First-principles data

vacuum-separated ZrO₂ (001) slab containing 6 cation planes and constructed from the non-centrosymmetric orthorhombic structure (space group Pca2_1), c as the polar axis, uptake of 2 H₂O per surface plus transfer of 1 H⁺ from the positive to the negative surface, cell area 27 Å²
functional: HSE06 on r2SCAN+rVV10 geometries
remark: not checked against measurements; rough, as the bare film leaves this phase
ΔE_ads per cell for H₂O on the clean film (negative for exothermic adsorption): -4.604 eV

vacuum-separated Hf₀.₅Zr₀.₅O₂ (010) slab containing 6 cation planes and constructed from the non-centrosymmetric orthorhombic structure (space group Pca2_1), polarized along c, alternating planes of hafnium and zirconium, 2 oxygen per 27 Å² of each face exchanged for 2 fluorine apiece
functional: r2SCAN on r2SCAN+rVV10 geometries
remark: not checked against measurements; the bare film is only metastable; it may have no barrier to the lower form; only metastable
total-energy change per oxygen atom of the bare film replaced by 2 F, with uptake of HF and release of H₂O (exothermic if negative): -2.644 eV

vacuum-separated HfO₂ (101) slab containing 8 cation planes and constructed from the non-centrosymmetric orthorhombic structure (space group Pca2_1), [001] polar axis, oxygen replaced with nitrogen on the positive face and with fluorine on the negative, 1 per face per 36 Å² cell
functional: HSE06 on r2SCAN+rVV10 geometries
remark: not checked against measurements; the bare film is only metastable
energy change from the bare film (per pair of charges put on the faces, taking up HF and NH3 and giving off H2O, negative if favorable): -0.596 eV
ΔIP vs. bare film (bulk VBM reference, mean of both surfaces): 0.46 eV